| Formula | Case | Theory | Remark | Result |
|---|---|---|---|---|
| vacuum-separated ZrO₂ (111) slab containing 8 cation planes and constructed from the non-centrosymmetric orthorhombic structure (space group Pca2_1) | P ∥ c, 4 × (O → 2 F) per face, 46 Å² cell | r²SCAN+rVV10 | not checked against measurements | average bond length d_avg of O coordinated to 3 metal atoms at the surface with positive polarization charge 2.09 Å; average Bader charge of O_3c on the P+ surface -1.28 e; average bond length d_avg of O coordinated to 4 metal atoms at the surface with positive polarization charge 2.23 Å; average Bader charge of O_4c on the P+ surface -1.34 e |
| substrate-free HfO₂ film 3 cation layers thick, cut parallel to the (-111) plane of the monoclinic P21/c crystal | H₂O adsorbed on both faces, 4 per 44 Å² on each | r²SCAN+rVV10 | not checked against measurements; some molecules are loosely bound and turn easily; sensitive to the arrangement of H | mean d(M–O_3c) on the lower-E_vac face 2.11 Å; mean Bader (AIM) charge per O atom bonded to 3 cations at the face whose vacuum level lies lower -1.31 e; mean d(M–O_4c) on the lower-E_vac face 2.18 Å; mean Bader (AIM) charge per O atom bonded to 4 cations at the face whose vacuum level lies lower -1.35 e; average bond length of OH bonded to 1 cation on the surface with the lower vacuum level 2.15 Å; average Bader charge q(OH) at sites with 1 nearest-neighbour cation on the face of lower vacuum level -0.68 e |